* RhS$_{2}$O$_{6}$F$_{2}$ (space group P$\bar{1}$): r²SCAN+rVV10 in-plane effective electron mass m*$_{e}$,∥ 13 m_e, electron effective mass for density of states calculations 9.7 m_e, effective conduction band density of states (300 K) 7.6e+20 per cm³, E(next same-spin CB) − E(lowest CB) 0.58 eV, m$_{h}$* 7.8 m_e, hole effective mass parallel to the layers 5.3 m_e